Calculated properties

## CaMgC2N4 in P2/m
vdW-DF3-opt1 results
mixing energy relative to MgCN2 and CaCN2 in the R-3m structure: 23.04 meV atom⁻¹